Computed values

formula	symmetry	system	functional	result
Zr3Co2Cu3(10-10)	P-62m	film 11.3 angstroms in thickness	DFT-r2SCAN	surface energy 2.22 J/m2
Ga6AlSb7	Imm2	Ga-site In (In_Ga) (site 2 of 3), 1 out of 12	MACE-MPA-0 (machine-learned potential)	substitution energy 0.15 eV
SrPd2Si2	I4/mmm	(100) surface, 6.4 Å film	AM05	density of states within about 0.2 eV of the Fermi level 0.481 states/eV per atom
Ti6N	P-31m	-	PBEsol+DMFT	largest lasting moment of a d shell in the paramagnet 0.150 μB; largest instantaneous moment of a d shell 1.635 μB; mass enhancement of the quasiparticles 1.239
Mg2VO4	Fd-3m	Mg-site Ag (Ag_Mg), 1 out of 8	HISS	net spin moment of the cell 3 μB; largest spin moment on one atom 0.800 μB
CsCaSbBr6	P312	As substituting for Sb, 16.7% As	DFT-HSE06	theoretical widest gap near the Fermi level 3.819 eV; theoretical gap between filled and empty levels 3.819 eV
ZrTiN	C2/m	-	DFT-r2SCAN	density of states within about 0.4 eV of the Fermi level 0.675 states/eV per atom
TiTaFeCo(110)	F-43m	film 4.2 angstroms in thickness	PBEsol+SOC	net magnetic moment 0.00 μB/atom
CoPd3(100)	I4/mmm	film 5.7 angstroms in thickness	DFT-PBEsol	work function 4.94 eV
Y9Cu2Pd22Au3	P1	distant dopant pair	DFT-PBEsol	shortest distance between the two Cu atoms 5.197 Å
CoTi2S4	C2/m	(001) surface, 10.2 Å film	HISS	work function 5.21 eV
K2Ag2GeSe4(010)	Fddd	film 10.2 angstroms in thickness	DFT-PBEsol	ionization energy 5.08 eV